Simulation summary

## NiPdGe<sub>2</sub> (Pmn2<sub>1</sub>, orthorhombic), +2.4% axial strain in the [010] direction
DFT (PBEsol) results
remark: doubtful
strain energy: 2.658 meV per atom

## Si<sub>3</sub>Ge<sub>5</sub> (P-43m, cubic), ε<sub>biax</sub> = +1% in the (001) plane
DFT (PBE) results
strain energy: 1.924 meV per atom
direction-averaged in-plane stress σ<sub>ip</sub> (positive for tension): 1.348 GPa

## NiMnP (P-62m, hexagonal), ε<sub>biax</sub> = -3.6% in the (0001) plane
DFT-LDA results
remark: doubtful
strain energy: 6.270 meV per atom

## LiH<sub>2</sub>OCl (Cmcm, orthorhombic), ε<sub>biax</sub> = -0.75% in the (100) plane
r2SCAN meta-GGA results
strain energy: 0.231 meV per atom
direction-averaged in-plane stress σ<sub>ip</sub> (positive for tension): -0.450 GPa

## ZnSiN<sub>2</sub> (zinc silicon nitride) (R3m, rhombohedral), under biaxial strain of +1.6% in the (0001) plane, other dimensions fixed
PET-OMAD-S (machine-learned potential) results
strain energy: 6.966 meV per atom
direction-averaged in-plane stress σ<sub>ip</sub> (positive for tension): 6.550 GPa

## Sr<sub>2</sub>PbO<sub>4</sub> (strontium orthoplumbate) (Pbam, orthorhombic), +1.5% axial strain in the [100] direction
PET-OMat-S (machine-learned potential) results
strain energy: 1.534 meV per atom
applied uniaxial stress (σ > 0 for tension): 1.979 GPa

## GaIn<sub>3</sub>Se<sub>4</sub> (P3m1, trigonal), +2% axial strain in the [11-20] direction
PBE+D3(BJ) results
strain energy: 1.821 meV per atom
applied uniaxial stress (σ > 0 for tension): 1.136 GPa

## AlInSb<sub>2</sub> (R3m, rhombohedral), ε<sub>biax</sub> = +1.5% in the (0001) plane
PW91 results
strain energy: 3.621 meV per atom
direction-averaged in-plane stress σ<sub>ip</sub> (positive for tension): 1.349 GPa